Sn3C in R3m
functional: DFT (PBE)
cell volume per atom: 23.7 Å3/atom

NbTaInYO8 in P2
functional: HSEsol
calculated Eg (direct): 4.971 eV

SnCuNi2 in Pmm2
functional: DFT (PBEsol)
crystallographic density Dx: 9.711 g/cm^3
average nearest-neighbor distance ⟨dNN⟩: 2.569 Å
lattice parameter along the a axis: 4.245 Å
unit-cell edge length b: 5.246 Å
c-axis lattice parameter: 4.602 Å
⟨dNN⟩ (Ni site, 12-fold coordination): 2.624 Å

NbHfN2 in C2/m, C2/m site ordering
functional: DFT (r2SCAN)
near-Fermi-level density of states (DOS, window half-width ≈ 0.4 eV): 0.331 states/eV per atom
energy relative to the Cm ordering: -14.46 meV atom⁻¹

MnTe in P63/mmc
functional: DFT (LDA)
remark: doubtful
near-Fermi-level density of states (DOS, window half-width ≈ 0.2 eV): 0.244 states/eV per atom

BaCaHf2O6 in P4/mmm
functional: DFT (PBE)
average electron effective mass: 0.49 m0

PtPdSi in P-62m, -1% biaxial strain in the (0001) plane
functional: DFT (PBE)
strain component in the direction normal to (0001): 1.521 %

ordered InGa0.5Al0.5O3 in Cm, under biaxial strain of -3.6% in the (100) plane, other dimensions fixed
functional: DFT (PBEsol)
calculated band gap: 1.99 eV

Ti3TaSi4 in Pmmm
functional: revPBE+SOC
near-Fermi-level density of states (DOS, window half-width ≈ 0.2 eV): 0.574 states/eV per atom

SnGe2O6 in P1, P1 order with 67% unlike pairs
functional: MACE-MPA-0 (machine-learned potential)
energy relative to the C2 ordering with 67% unlike pairs: 0.001 meV atom⁻¹

hcp Ir in P63/mmc, -3% biaxial strain in the (0001) plane
functional: TPSS
remark: without LO-TO splitting
top zone-centre optical mode: 193 1/cm

CdNiLu4 in F-43m
functional: DFT (PBEsol)
E_form: -0.31 eV/atom

ordered GeS0.5Se0.25Te0.25 in Pm
functional: rev-vdW-DF2
cell volume per atom: 23.7 Å3/atom

AlBN2 in P-6m2, at 1.5 GPa
functional: PBE+D3
average electron effective mass: 0.67 m0

Cu2InGaO4 in P-3m1, +2.4% biaxial strain in the (10-10) plane, other dimensions held
functional: DFT (PBE)
strain energy: 15.56 meV atom⁻¹
average in-plane stress (tensile positive): 7.641 GPa

Ti2HfBa3O9 in P4/mmm, at 15 GPa
functional: hybrid DFT (HSE06)
calculated Eg (direct): 3.383 eV